Computed values

4H-SiC in P63mc, P on C's site next to interstitial C, on the quasi-cubic site of C, net spin 0 μB at charge +3 and 1 μB at charge +2, in a metastable form at charge +3 by r2SCAN + one-dimensional multiphonon theory with HSE06 coupling (remark: it has rearranged away from the named sites; the pair isn't bound at some charges; the carrier changes its orbital on the way; one vibration describes it poorly; one charge would lose its carrier to a band; from an extrapolated curve; other routes probably dominate; such values missed their lab check badly, and real capture can be far faster) → direct multiphonon-emission cross section for conduction-band electron capture at 300 K, q = +3 3.7e-22 cm²